First-principles data

F4MnZn [#15] was studied in PBEsol, where its lowest optical-branch frequency at the BZ center (negative for an imaginary mode) equals -48.66 cm⁻¹.